When N on O's site next to interstitial H in HfO2 (Pca21) (charge -1, spin 1/2, on the O site with 3 Hf at a mean 2.10 Å, about C1 symmetry, nucleus: O with 3 Hf at 2.02 to 2.18 Å, 3.59 Å from the atom with the most spin) is calculated with DD-PBE0 on HSE06 geometries (remark: this charge is never the stable one; the electron may be partly the host's own), the ¹⁷O isotropic hyperfine coupling constant is -22.8 MHz, the electron–nuclear dipolar coupling constant T for ¹⁷O (A∥ = A_iso + 2T) is -4.63 MHz, the ¹⁷O nuclear quadrupole coupling e²Qq/h is 1.82 MHz and the Voronoi spin population of the atom is 0.071 electrons.

When Ag on Al's site in alpha-Al2O3 (R-3c) (charge 0, spin 1, about C3 symmetry, nucleus: O with 3 Al at 1.84 to 1.99 Å and 1 Ag at 2.13 Å, 2.13 Å from the atom with the most spin, mean of 3 alike) is calculated with r2SCAN on HSE06 geometries (remark: in a test radical the isotropic part was over 25% off the all-electron value), the ¹⁷O isotropic hyperfine coupling constant is -31.9 MHz and the electron–nuclear dipolar coupling constant T for ¹⁷O (A∥ = A_iso + 2T) is -16.2 MHz.